DFT results

Compound, Method, Mean phonon frequency (Ca) [cm-1], Mean phonon frequency (P) [cm-1], Mean phonon frequency (N) [cm-1]
orthorhombic antiperovskite Ca3PN, r²SCAN, 189, 190, 393